Calculated properties

When yttrium on the germanium site in hexagonal GeO₂ (charge 0, spin 1/2, about C1 symmetry, nucleus: Ge with 4 O at 1.70 to 1.77 Å, 4.03 Å from the atom with the most spin) is calculated with DD-PBE0 on HSE06 geometries (remark: a lower, rearranged state exists; the isotropic part lacks core polarization), the a_iso(⁷³Ge) is 0.85 MHz and the ⁷³Ge axial hyperfine parameter b (defined by A∥ = a + 2b) is -0.06 MHz.
When the nitrogen–vacancy pair (V_Ge–N_Ge) in Ge (at the measured lattice, charge 0, spin 1/2, about Cs symmetry, nucleus: Ge with 4 Ge at 2.45 to 2.46 Å, 4.13 Å from the atom with the most spin) is calculated with r2SCAN on HSE06 geometries (remark: probably depends on the cell's size; sensitive to the k-mesh; rough, as it's sensitive to the k-mesh; the isotropic part lacks core polarization), the a_iso(⁷³Ge) is -7.23 MHz and the ⁷³Ge axial hyperfine parameter b (defined by A∥ = a + 2b) is -2.26 MHz.
When technetium on the silicon site in zinc-blende GeSi (an ordered alloy, charge 0, spin 1/2, about D2d symmetry, nucleus: Ge with 3 Si at 2.40 to 2.41 Å and 1 Tc at 2.42 Å, 2.42 Å from the atom with the most spin, mean of 4 alike) is calculated with PBEsol on HSE06 geometries (remark: another electronic state than HSE06's; not a gapped ground state in this method; the isotropic part lacks core polarization), the a_iso(⁷³Ge) is 4.58 MHz and the ⁷³Ge axial hyperfine parameter b (defined by A∥ = a + 2b) is 0.29 MHz.
When a silicon–germanium defect pair (Si_N–Ge_Si) in β-N₄Si₃ (space group P6₃/m) (charge +2, spin 1/2, on the N site with 3 Si at a mean 1.74 Å, about Cs symmetry, nucleus: Ge with 5 N at 2.50 to 2.87 Å and 3 Si at 2.50 to 2.83 Å, part of the defect and with the most spin) is calculated with r2SCAN on HSE06 geometries (remark: the isotropic part lacks core polarization), the a_iso(⁷³Ge) is 21.0 MHz and the ⁷³Ge axial hyperfine parameter b (defined by A∥ = a + 2b) is -21.3 MHz.
When a zirconium–germanium defect pair (Zr_Al–Ge_Al) in aluminum nitride AlN (charge +1, spin 1/2, about Cs symmetry, nucleus: Ge with 4 N at 1.85 to 1.89 Å, part of the defect, 3.35 Å from the atom with the most spin) is calculated with DD-PBE0 on HSE06 geometries (remark: this charge is never the stable one; the isotropic part lacks core polarization), the a_iso(⁷³Ge) is -43.1 MHz and the ⁷³Ge axial hyperfine parameter b (defined by A∥ = a + 2b) is -1.12 MHz.